orthorhombic CdBeS2 [Pna2_1], carriers: holes / HSE06 with spin-orbit coupling where it matters, averaged at 300 K, over all directions / average hole effective mass (HSE06): 1.00 m₀
cubic Pb3WN4 [I-43m] / HSE06 with spin-orbit coupling where it matters, averaged at 300 K, over all directions / average hole effective mass (HSE06): 0.89 m₀
monoclinic Al3AsS3 [Pc] / HSE06 with spin-orbit coupling where it matters, averaged at 300 K, over all directions / average hole effective mass (HSE06): 2.93 m₀
rhombohedral CaBePF [R-3m], carriers: holes / HSE06 with spin-orbit coupling where it matters, averaged at 300 K, over all directions / average hole effective mass (HSE06): 0.81 m₀